According to MACE-MPA-0 (machine-learned potential), SnSi3O8 (No. 5) (P = 3 GPa) has a volume of 14.1 Å^3/atom.